Simulation summary

crystal & symmetry & case & functional & remark & result \\
\hline
In-Ga-Zn oxide (amorphous, 2:3:1 metal atomic ratio) & - & Ga atom (bonded to 4 O; 3.52 Å from the defect) at an O vacancy holding one H (charge +1; as H on metal; the missing O was bonded to 2 In and 2 Ga; nearest metals Ga at 1.9 Å, Ga at 2.4 Å, In at 2.4 Å, In at 2.8 Å and In at 3.4 Å) & r2SCAN & not checked against measurements; a learned potential made the glass; without the cell's charged background, about 0.2 eV higher per unit of positive charge; with the core hole its sign may differ & Ga 1s XPS binding energy shift (initial-state approximation) referenced to the mean of all Ga sites in the defect-free film 0.27 eV; initial-state Ga 1s core-level shift (CLS) from the same atom's binding energy in the pristine structure -0.05 eV \\
non-crystalline Ni54Al36C10 & - & melt-quench model, fixed atomic positions & LDA + Kubo-Greenwood on PBEsol geometries & the same calculation in r2SCAN missed its lab check on glasses; some light atoms bonded to each other; not fully relaxed; a learned potential made the glass & residual electrical resistivity ρ_res 148 uOhm cm \\
gas-phase protolysis MoO2(acac)2 + N2H4 → MoO2(NH2NH)(acac) + Hacac & - & Hacac: acetylacetone (enol), acac: acetylacetonate & ωB97X-D3(BJ) & - & entropy of reaction at 298 K and 1 bar 23.5 J/(mol K); ΣZPE(products) − ΣZPE(reactants) 0.9 kJ/mol \\
monoclinic HfO2 & P21/c & Sc on Hf's site next to Zr on Hf's site, charge 0, spin 1/2, about C1 symmetry, nucleus: O with 3 Hf at 2.03 to 2.16 Å, 2.76 Å from the atom with the most spin & HSE06 & - & ¹⁷O principal hyperfine coupling constant (smallest in magnitude) 0.42 MHz; principal component of A(¹⁷O) with the second-largest magnitude 0.82 MHz; ¹⁷O A-tensor eigenvalue of largest magnitude -26.9 MHz; core-polarization contribution to the ¹⁷O isotropic hyperfine coupling constant 7.68 MHz \\
β-Si3N4 (0001) surface without adsorbates & - & surface N atom (bonded to 3 Si, and to Hf of the adsorbate; level with the adsorbate-free surface's top heavy atom) beside reacted HfCp(NMe2)3 (split into C11H22HfN3 (on N and Si) and H (on N)), coverage = 0.67/nm2 & r2SCAN ΔSCF on r2SCAN+rVV10 geometries & its lab check passed, but had no case like this; the surface is metastable, as it has a lower form; other products may be lower & N 1s BE (vs. E_vac of the adsorbate-free surface, one-point calibration to experiment) 402.66 eV; N 1s core-level shift with respect to the substrate line 0.02 eV; initial-state term of ΔE_B(N 1s) relative to the substrate line 0.25 eV; core-hole screening contribution to the N 1s BE shift relative to the substrate signal -0.23 eV \\
perovskite BaZrO3 with 2 Nb substituting for Zr and 1 Ba vacancy per 8 formula units & - & lowest in energy of the arrangements tried, relaxed to σ_ij = 0, R-3m space group & r2SCAN+rVV10 & not checked against measurements & effective co-ordination number of zirconium 5.9; maximum Zr displacement from the ideal position 0.05 angstrom; average length of the bonds to niobium 2.003 angstrom; shortest Nb bond length 1.992 angstrom; effective co-ordination number of niobium 6; maximum Nb displacement from the ideal position 0.01 angstrom \\
SiH3SiH2SiH2 adsorbed on Si-terminated NbSi2(10-12) precovered with 16.9 Nb per nm² & - & 1.53 nm² cell & r2SCAN+rVV10//rev-vdW-DF2 & the same calculation in rev-vdW-DF2 missed its lab check on clean surfaces; the surface itself rearranges; the layer rearranges into a lower form than its reference; an adsorbed state may be short-lived; the layer is metastable & energy of formation from SiH4(g) and H2(g) -4.31 eV \\
Si(111), with one H on each top Si atom & - & one impact of a neutral 25 eV Ar atom, incident along the normal, aimed at a point 0.1 Å from the highest Si atom, on a line that passes 0.10 Å from H 1.5 Å above the top and 0.10 Å from Si at the top, slab at 0 K, depths below the host's highest atom, negative above it & r2SCAN molecular dynamics & one trajectory, not a mean & E_k(slab) after 349 fs 1.65 eV \\
wurtzite AlN alloyed with Ca and Sn at 12.5% and 12.5% of the cation sites, respectively & - & fully relaxed, one Al36Ca6Sn6N48 SQS, uniform switching through the layered hexagonal (P6_3/mmc) structure & PBEsol & not checked against measurements & transition-state energy for polarization switching, relative to the initial polar state 204.4 meV per formula unit; energy difference between the reversed and initial states at fixed dopant positions -9.2 meV per formula unit; spontaneous polarisation along c, taken as half the switched charge 122.0 μC/cm2 \\
reaction ZrCp2Cl2* + AlH3* → ZrCp2Cl* + AlH3Cl* on Al-terminated D023-ZrAl3(110) & - & - & r2SCAN+rVV10//rev-vdW-DF2 & the same calculation in rev-vdW-DF2 missed its lab check & energy barrier measured from the isolated adsorbed reactants 0.60 eV \\
In-Ga-Zn oxide (amorphous, 2:1:3 metal atomic ratio) & - & O atom (bonded to 4 Zn at 1.90 to 1.99 Å), pristine, quenched model 7 & r2SCAN & such values missed their lab check; a learned potential made the glass & ¹⁷O quadrupolar coupling constant C_Q 1.65 MHz; η_Q 0.45 \\
amorphous Ga-Zn-O with Ga:Zn = 1:1 & - & O atom (neighbours Ga at 1.89 Å (which has 5 O), Ga at 1.91 Å (5 O), Zn at 2.09 Å (4 O), Zn at 2.32 Å (5 O); 3.71 Å from the defect) at an O vacancy (charge +2; the missing O was bonded to 1 Ga and 3 Zn; nearest metals Ga at 2.1 Å, Zn at 2.7 Å, Zn at 2.8 Å, Zn at 2.9 Å and Ga at 3.2 Å), broadening = 1 eV, energy calibrated to expt. ZnO peak & r2SCAN with a full core hole & such values missed their lab check; a learned potential made the glass; includes a lasting rearrangement of the glass & X-ray absorption onset E_onset at the O K edge (0.25 Mb criterion) 532.40 eV; O K-edge XAS intensity-weighted average energy (IWAE, 528–548 eV) 538.47 eV; location of the 1st of 2 maxima in the O K-edge absorption cross-section 534.7 eV; O K-edge absorption peak energy (2nd of 2 peaks) 539.9 eV \\
tungsten mononitride & Pm-3m & He at a vacancy trap on the W sublattice, He with 4 N in its coordination shell, energy to create the vacancy included, uptake from He gas, W removed to a pure W reservoir & r2SCAN & not checked against measurements & E_sol (no ZPE) 5.34 eV; heat of solution with zero-point correction 5.45 eV \\
Sc(C10H12N2O8)(H2O)⁻ (aq) & - & distorted pentagonal bipyramidal, singlet, ligand bound by 2 amine N and 4 carboxyl O; ligand, in any protonation state: ethylenediaminetetraacetate & B3LYP-D4/C-PCM with no outer waters & - & smallest bond length r(Sc–O) to a ligand carboxyl group 2.083 angstrom; maximum Sc–O(carboxyl) bond distance 2.149 angstrom; d(Sc–N_amine) 2.421 angstrom; length of the Sc–O(aqua) bond 2.219 angstrom \\
the first transition state in the aqueous cleavage of the Al-As bond of AlCl2(H2O)-AsH2 (a cluster model of AlAs) by HF & - & 3 further explicit waters, etchant at 1 mol/L, direct path with no adduct; at this point: H transfer & ωB97M-V/SMD//B3LYP-D4 & - & WBI(Al–As_leaving) 0.62; net atomic charge of the aluminum centre from intrinsic atomic orbitals 1.04 e; partial charge on the leaving arsenic from intrinsic atomic orbital analysis -0.05 e \\
zircon (ZrSiO4) & - & Al substituting for Si, charge 0, spin 1/2, about Cs symmetry, nucleus: O with 1 Si at 1.63 Å and 2 Zr at 2.13 to 2.31 Å, 2.8 Å from the atom with the most spin, mean of 2 alike & HSE06 & a lower, rearranged state exists & PAW-sphere p spin population of the atom 0.026 electrons \\
reaction Cu(hfac)* + H* → Cu* + Hhfac* on Al/Cu-terminated θ-CuAl2(101) & - & Hhfac: hexafluoroacetylacetone (enol), hfac: hexafluoroacetylacetonate & optB88-vdW//rev-vdW-DF2 & the same calculation in rev-vdW-DF2 missed its lab check; the saddle is only one stage's, and another may be higher; a lower path, on which other bonds change too, may exist; the barrier may be far too high, as the path may not begin at the reactant's lowest pose; DFT didn't follow the whole path & energy barrier measured from the isolated adsorbed reactants 2.11 eV \\
amorphous In-Ga-O with In:Ga = 2:1 & - & O atom (neighbours In at 2.09 Å (which has 5 O), In at 2.12 Å (5 O), Ga at 2.16 Å (5 O), In at 2.21 Å (5 O); 2.86 Å from the defect) at interstitial H (charge -1; as H on metal; nearest metals In at 2.0 Å, In at 2.0 Å, Ga at 3.0 Å, Ga at 3.2 Å and In at 3.5 Å) & LAK ΔSCF on r2SCAN geometries & not checked against measurements; a learned potential made the glass; usually not the lowest form at this charge; includes a lasting rearrangement of the glass; without the cell's charged background, about 0.2 eV higher per unit of positive charge & core-electron binding energy shift ΔCEBE of O 1s from the O mean in the defect-free film 0.26 eV \\
otherwise clean (110)-oriented InAs surface & - & reaction PH3(g) + CH3* → PH2* + CH4(g) (exchange with a surface group; the molecule's H atom bonds to the surface group's C atom, and the rest of the molecule stays on the surface) at a surface In atom, neighbouring As atom carrying H, lateral cell area 1.57 nm² & ωB97M-V//r2SCAN+rVV10 & not checked against measurements & E_a from the adsorbed state 1.29 eV; saddle-point energy relative to the separated reactants 0.52 eV; reverse barrier from the adsorbed products 1.65 eV \\
In-Ga-Zn oxide (amorphous, 1:1:4 metal atomic ratio) & - & Zn atom (bonded to 4 O; 3.47 Å from the defect) (the higher in shift of 2 such) at an O vacancy (charge 0; the missing O was bonded to 2 Ga and 2 Zn; nearest metals Ga at 1.5 Å, Ga at 1.6 Å, Zn at 2.5 Å, Zn at 2.8 Å and Zn at 3.3 Å) & r2SCAN & not checked against measurements; a learned potential made the glass; includes a lasting rearrangement of the glass; with the core hole its sign may differ & Zn 1s XPS binding energy shift (initial-state approximation) referenced to the mean of all Zn sites in the defect-free film 0.04 eV; initial-state Zn 1s core-level shift (CLS) from the same atom's binding energy in the pristine structure -0.09 eV \\
Hf0.5Zr0.5O2 in space group Pca2₁ (No. 29) & - & (011) film, -2% biaxial strain, Hf16Zr16O64 SQS cell, homogeneous polarization switching with polar and spacer layers interchanged & r2SCAN+rVV10 & - & average anion displacement during polarization switching, measured against the cations 0.593 angstrom; mean effective charge of an anion over its switching displacement -1.98 e \\
bare Cu(100) surface & - & surface Cu atom (bonded to 8 Cu, and to O of the adsorbate; 0.1 Å above the adsorbate-free surface's top heavy atom; one of 3 alike) beside intact adsorbed MoO2Cl2, coverage = 0.99/nm2 & r2SCAN+rVV10 & at best metastable, as a reacted form is lower & shortest Cu–Cu bond 2.49 angstrom; longest Cu–Cu bond length 2.61 angstrom; Cu–O bond length to the adsorbate 2.09 angstrom \\
SiO2/Si3N4 & - & O atom (bonded to 2 Si at 1.60 to 1.61 Å with an angle of 130°; 5.0 Å from the defect's centre; 1.5 Å into the amorphous SiO2 from the interface) at an O vacancy (charge 0; 5.1 Å into the amorphous SiO2 from the interface) in a stack & r2SCAN ΔSCF on HSE06 geometries & atoms' shifts narrowly missed their lab check; one small model of the interface & O 1s core-level shift with respect to the mean binding energy in the interior of a-SiO2 without the defect -0.17 eV \\
Cp/Ti5Si3(0001) (Si/Ti-terminated) & - & surface cell area 1.44 nm² & rev-vdW-DF2 & not checked against measurements; the surface itself rearranges; a forced packing, past saturation & ΔE_f per adsorbate at 4.9 nm^-2 vs. CH4(g) and H2(g), mean 5.36 eV \\
gallium(III) nitride & - & Fe-S pair (Fe_{Ga}–S_{N}), charge 0, spin 2, about Cs symmetry, nucleus: Ga with 4 N at 1.92 to 1.97 Å, 2.88 Å from the atom with the most spin, mean of 2 alike & r2SCAN on HSE06 geometries & the isotropic part lacks core polarization; in a test radical the isotropic part was over 25% off the all-electron value & A_iso(⁶⁹Ga) 4.20 MHz; ⁶⁹Ga anisotropic hyperfine parameter b (A∥ = a + 2b) 0.69 MHz \\
amorphous Ga-Zn-O with Ga:Zn = 1:2 & - & O atom (bonded to 1 Ga and 3 Zn; 2.98 Å from the defect) at an O vacancy holding two H (charge 0; as two H on metals; the missing O was bonded to 2 Ga and 1 Zn; nearest metals Zn at 1.7 Å, Ga at 2.3 Å, Ga at 2.3 Å, Zn at 3.4 Å and Ga at 3.4 Å) & HSE06 on r2SCAN geometries & such values missed their lab check; a learned potential made the glass & ¹⁷O quadrupolar coupling constant C_Q 2.72 MHz \\
amorphous In-Ga-Zn oxide (In:Ga:Zn = 2:1:2) & - & O atom (neighbours Zn at 1.93 Å (which has 4 O), In at 2.04 Å (5 O), In at 2.20 Å (6 O)), defect-free, quenched sample 6, 1 eV broadening, energy scale calibrated to ZnO's measured peak & LAK with a full core hole on r2SCAN geometries & such values missed their lab check; a learned potential made the glass & 5th peak energy in O K-XANES (of 5 peaks) 545.4 eV \\
2H-WSe2 (P63/mmc) with Mn on 4.17% of the W sites (6.7×10²⁰ cm⁻³) & - & bulk layered crystal, periodic array of neutral dopants, at the undoped r2SCAN+rVV10 lattice, site symmetry mm2, no spin-orbit coupling & LAK on r2SCAN+rVV10 geometries & not checked against measurements; another form is close in energy, and other methods may prefer it & magnetic moment per dopant atom 1 Bohr magnetons; μ(Mn) 2.66 Bohr magnetons; mag. moment on the atoms bonded to Mn -0.48 Bohr magnetons \\
lanthanum- and fluorine-doped Hf0.5Zr0.5O2 in the nonpolar Pbcn o-phase (3.12% of cation sites and 1.56% of anion sites, respectively) & - & cell and ions relaxed to zero stress, single Zr16Hf15LaO63F SQS cell & r2SCAN+rVV10 & - & cell volume divided by the number of cation sites 36.96 Å3 \\
bilayer of BiTeI (Te-Bi-I from the bottom) sliding from AbC AcB to AbC BaC stacking & - & atomic planes listed from the bottom, A/B/C for anions and a/b/c for cations & rev-vdW-DF2 & not checked against measurements & a (fixed at the monolayer value) 4.354 angstrom; shift in the vacuum electrostatic potential step, Δ(V_above − V_below) -44.8 mV; switchable 2D polarisation (half the magnitude of the change in vertical dipole per unit area) 0.198 pC/m \\
pristine Ir(111) & - & band of the rock of CH3 bonded to C (mixed with the twist of CH2 bonded to C and Ir; twist of CH2 bonded to C and Zn; the highest in wavenumber of 3 such; 2 modes per cell) at the reacting site after the step ZnEt2 → ZnEt* + Et*, cell area 1.0 nm² & PBEsol & not checked against measurements; the product may have lower forms & surface-normal component of the infrared intensity per cell 0.0 km/mol \\
hydroxylated α-cristobalite SiO2(101) (4.9 OH/nm², single silanols) & - & etch step (*O)3Si(NH2) + HCl(g) → (*O)2SiCl(NH2) + *OH (HCl breaking the Si-O back bond), 1.63 nm² surface cell & transition-state theory on HSE06-D3(BJ)//r2SCAN+rVV10 with a ωB97M-V cluster correction & r2SCAN+rVV10 missed its lab check on barriers; a higher saddle may lie on the way; a proton is already shared or passed in the adsorbed state & log10 of the rate constant in s⁻¹ for reaction from the adsorbed state at 25 °C -18.9; log10 of the rate constant in s⁻¹ for reaction from the adsorbed state at 250 °C -5.3; log10 of the rate constant in s⁻¹ for reaction from the adsorbed state at 600 °C 2.0 \\